DFT results

compound & symmetry & case & method & remark & result \\
\hline
N$_{12}$OP$_{6}$Zn$_{4}$ & I-43m & - & r2SCAN meta-GGA & signs depend on the cell's orientation & piezo constant e14 0.09 C m⁻² \\
Ca4SbAsO & I4mm & electrons & r²SCAN+SOC & - & maximum PF/τ at room temperature 2.9 ×10¹⁰ W/(m K² s); maximum PF/τ at 600 K 9.4 ×10¹⁰ W/(m K² s); maximum PF/τ at 900 K 20 ×10¹⁰ W/(m K² s) \\